Calculated properties

| compound | space group | case | functional | remark | result | measured |
|---|---|---|---|---|---|---|
| LaMn12 | I4/mmm | neutral manganese vacancy defect (12-fold site), 26-site supercell | BEEF-vdW | doubtful | near-Fermi-level density of states (DOS, window half-width ≈ 0.4 eV) 1.330 states/eV per atom; electron spin polarization in an energy window around E_F -3.15 %; net spin magnetic moment per cell 5.527 μ_B; highest spin moment of any atom 1.805 μ_B | - |
| Pb7S4Se3 | C2/m | arsenic-for-selenium substitution (site 2 of 2), 1/9 substitution | HSE | doubtful: the k-mesh, or the interpolation on it, may be too coarse | theoretical largest spacing between adjacent energy levels near the Fermi level 0.656 eV | - |
| La3ZnN | R-3c | (11-20) surface, 10.6 Å film | r²SCAN+D3(BJ) | - | work function φ 2.18 eV | - |
| hcp Ba (10-10) surface | P63/mmc | thickness t = 7.5 Å | DFT-LDA | - | work function φ 2.67 eV | Ba (Im-3m): work function 2.5 eV (value at 0 K) |
| In3Te4 | R-3m | magnesium-for-indium substitution (site 2 of 2), 1/12 substitution | r²SCAN | doubtful | near-Fermi-level density of states (DOS, window half-width ≈ 0.4 eV) 0.203 states/eV per atom | - |
| IrSn | P-3m1 | W substituting for Sn, 1 in 18 | r²SCAN | - | unit-cell parameter a 3.986 Å; unit-cell parameter c 5.619 Å; ⟨d⟩ from the doped site to its 6 NNs 2.525 Å; change in average atomic volume -0.449 % | - |
| InGa3Al4P8 | P1 | silicon-for-gallium substitution (site 2 of 3), 1/6 substitution | HSE | - | theoretical largest spacing between adjacent energy levels near the Fermi level 1.845 eV; theoretical E_LUMO − E_HOMO 0.000 eV | - |
| SmRuGe (100) surface | P4/nmm | thickness t = 8.5 Å | GGA-PBEsol | - | surface energy per unit area 1.39 J/m2 | - |
| LaPt4Zn2Al | R-3m | neutral Pt vacancy (4-fold site), 32-atom cell, from the pure elements | r²SCAN+SOC | doubtful: it includes the strain energy of another functional's geometry | ΔE_f 1.09 eV | - |
| Hf4Ti2Al3C3 | C2/c | neutral aluminum-on-titanium antisite defect, 24-site supercell | vdW-DF3-opt1 | - | near-Fermi-level density of states (DOS, window half-width ≈ 0.4 eV) 0.407 states/eV per atom | - |
| ScGaSi2O7 | C2 | - | r²SCAN | - | theoretical band gap E_g 4.84 eV | - |
| YbAl2Si2 | P-3m1 | neutral aluminum vacancy defect, supercell size: 30 atoms, reference: pure elements | r²SCAN | doubtful | ΔE_f 2.01 eV | - |
| Ag2ZnSiS4 | Pc | arsenic-for-sulfur substitution (site 2 of 4), 1/16 substitution | HSE | doubtful: it includes the strain energy of another functional's geometry | substitutional energy 2.04 eV | - |
| ZrTe2 | C2/m | (110) surface, 10.7 Å film | GGA-PBEsol | doubtful | near-Fermi-level density of states (DOS, window half-width ≈ 0.2 eV) 0.398 states/eV per atom | - |
| HfGeO4 | P-421m | - | MACE-MPA-0 (machine-learned potential) | - | single-crystal elastic constant C44 103.4 GPa; Poisson's ratio (Voigt–Reuss–Hill average) 0.273; aggregate compressional wave velocity V_P 6.388 km/s; v_t (polycrystal) 3.567 km/s; Θ_D (elastic) 529.7 K | - |
| Ti6GaSn2 | P31m | neutral tin vacancy defect, supercell size: 27 atoms, reference: pure elements | r²SCAN | - | ΔE_f 3.77 eV | - |